At the r2SCAN+rVV10, for the best-conducting or the mean polarisation level, AcNaSb$_2$Se [P2$_1$/m, #11] shows an energy of the lowest plasmon for the best-conducting or the mean polarisation of 12.25 eV. According to DFT (r2SCAN), TiPdSb [F-43m] (remark: the magnetic order is undecided) has a largest atomic moment of 0.89 μB, a magnetisation of 0.00 T, a size of the spin polarisation at Fermi level of 0.0 % and a lead of parallel spins over the best other order of 0.0 meV per magnetic atom. At the DFT (r2SCAN) level, the sodium beryllium fluoride Na$_3$BeF$_5$ [P4/nmm, #129] shows a net magnetic moment of 0.0 μB per atom. According to DFT-PBE, NbLaN$_2$S [P4mm, #99] has a density of 5.34 g/cm³, an energy above competing phases of 69 meV/atom and a cohesive energy of 6.34 eV/atom. According to r2SCAN+rVV10, the yttrium nickel phosphide YNi$_4$P$_2$ [P4$_2$/mnm, #136] has a net magnetic moment of 0.0 μB per atom. At the DFT (r2SCAN) level, the bismuth sulfide Bi$_3$S$_4$ [P2$_1$/m, #11] shows a theoretical band gap of 0.0 eV. At the r2SCAN+rVV10 level, Nd3ZrSb5 [P63/mcm] (remark: 4f moments left out) shows a net magnetic moment of 0.0 μB per atom. At the an optimally tuned hybrid (PBE-based, with a spin-orbit correction) level, ZnCrO$_4$ (zinc chromate) [Cmcm, #63] shows a theoretical excess of the least direct gap over the band gap, by the optimally tuned hybrid of 0.00 eV. According to at 0 K, r2SCAN+rVV10, LiZnPS4 [I-4] has a largest clamped Pockels coefficient r of 3.07 pm/V, a largest clamped n³r of 30.4 pm/V and a clamped n³r over the permittivity along the field in the best direction of 4.26 pm/V. At the isotropic Eliashberg theory in PBEsol level, RaAu$_2$ intermetallic [I4$_1$/amd, #141] shows a superconducting temperature by isotropic Eliashberg theory of 0.0 K. According to DFT (r2SCAN), ordered BaHf$_{0.5}$Ti$_{0.5}$O$_3$ [Amm2, #38] has a volume of 14 Å³ per atom. At the DFT (r2SCAN) level, Li$_6$NdB$_3$O$_9$ [P2$_1$/c, #14] shows a mean linear thermal expansion at 300 K in the full quasi-harmonic approximation by r2SCAN of 17.0 10⁻⁶/K and a share of the positive part of the expansion at 300 K that modes with a negative Grüneisen parameter cancel, by r2SCAN of 0.0 %.